Computed values

NaCuSnCl6 (space group P-31c), 119Sn Mössbauer spectrum / r²SCAN+rVV10 / tin isomer shift referenced to SnO2 or CaSnO3 0.90 mm/s / Sn Mössbauer ΔE_Q -0.05 mm/s / main component V_zz of the EFG tensor at Sn 0.60 ×10²¹ V/m² / asymmetry parameter of the electric field gradient at Sn 0.00
Sn2GaSc (space group P4/mmm), 119Sn Mössbauer spectrum / r²SCAN / tin isomer shift referenced to SnO2 or CaSnO3 2.30 mm/s / Sn Mössbauer ΔE_Q -1.08 mm/s / main component V_zz of the EFG tensor at Sn 12.7 ×10²¹ V/m² / asymmetry parameter of the electric field gradient at Sn 0.44
Sn2Mn6CN (space group P4/mmm), 119Sn Mössbauer spectrum / r²SCAN / tin isomer shift referenced to SnO2 or CaSnO3 1.78 mm/s / Sn Mössbauer ΔE_Q -0.57 mm/s / main component V_zz of the EFG tensor at Sn 6.86 ×10²¹ V/m² / asymmetry parameter of the electric field gradient at Sn 0.06
Sr2Ni4SnSb3 (space group P-4m2), 119Sn Mössbauer spectrum / r²SCAN / tin isomer shift referenced to SnO2 or CaSnO3 1.91 mm/s / Sn Mössbauer ΔE_Q 1.51 mm/s / main component V_zz of the EFG tensor at Sn -18.2 ×10²¹ V/m² / asymmetry parameter of the electric field gradient at Sn 0.00